DFT results

DFT (r2SCAN) predicts that Ti2VTa2C5 (space group R-3m) has a density of states within about 0.2 eV of the Fermi energy of 0.323 states/eV per atom.

DFT (LDA) predicts that bismuth-I has a density of states within about 0.2 eV of the Fermi energy of 0.082 states/eV per atom.

r2SCAN+rVV10 gives B4N2AsP (space group P1) (+1% uniaxial strain parallel to [001]) a density of states within about 0.2 eV of the Fermi energy of 0.130 states/eV per atom.

DFT-PBEsol predicts that SnSi4C (space group P3m1) (+0.8% equibiaxial strain in (0001)) (remark: doubtful) has a density of states within about 0.2 eV of the Fermi energy of 0.249 states/eV per atom.

DFT-PBEsol gives PbSi4C3Ge2 (space group I-4m2) a density of states within about 0.2 eV of the Fermi energy of 0.121 states/eV per atom.

revTPSS gives SrIn2 (space group P63/mmc) (+2% uniaxial strain along [1-100]) a density of states within about 0.2 eV of the Fermi energy of 0.184 states/eV per atom.

DFT-PBE gives HfMoCo4 (space group F-43m) a density of states within about 0.2 eV of the Fermi energy of 1.616 states/eV per atom.

DFT (r2SCAN) gives Ta5NbSb2 (space group P-4m2) (+1% biaxial strain in the (001) plane) a density of states within about 0.2 eV of the Fermi energy of 0.350 states/eV per atom, an E_strain of 4.739 meV atom⁻¹ and a mean in-plane stress σ∥ (positive = tensile) of 4.111 GPa.

DFT-PBEsol predicts that Ni6CoMn (space group C2/m) (+1% biaxial strain parallel to (001), zero out-of-plane strain) has a density of states within about 0.2 eV of the Fermi energy of 1.329 states/eV per atom, a spin polarization ratio near the Fermi energy of -65.81 % and a largest local magnetic moment (spin contribution) of 3.171 μ_B.

DFT (r2SCAN) gives WMoC2 (space group Pmm2) (-0.8% uniaxial strain along [010]) a density of states within about 0.2 eV of the Fermi energy of 0.170 states/eV per atom, a mean magnitude of the group velocity on the Fermi surface of 5.179 10⁵ m/s and an E_strain of 1.264 meV atom⁻¹.

WC+SOC predicts that Ru2CuAl6 (space group C2/m) (+3% shear strain between [010] and [100]) has a density of states within about 0.2 eV of the Fermi energy of 0.209 states/eV per atom.

rSCAN predicts that SnPb (space group Pm-3m) has a density of states within about 0.2 eV of the Fermi energy of 0.559 states/eV per atom and a mean magnitude of the group velocity on the Fermi surface of 12.72 10⁵ m/s.

DFT-PBE gives Hf2WSiC4 (space group P3m1) (at 4 GPa) a density of states within about 0.2 eV of the Fermi energy of 0.408 states/eV per atom.

DFT-PBEsol gives TiTaC2 (space group P4/mmm) (at 5 GPa) a density of states within about 0.2 eV of the Fermi energy of 0.289 states/eV per atom and a mean magnitude of the group velocity on the Fermi surface of 7.069 10⁵ m/s.

DFT (LDA) gives B2 TiCu (space group Pm-3m) (remark: doubtful) a density of states within about 0.2 eV of the Fermi energy of 1.638 states/eV per atom and a spin polarization ratio near the Fermi energy of -0.06 %.

DFT-PBEsol gives TiW2NbC4 (space group Pmm2) (at 10 GPa) a density of states within about 0.2 eV of the Fermi energy of 0.664 states/eV per atom.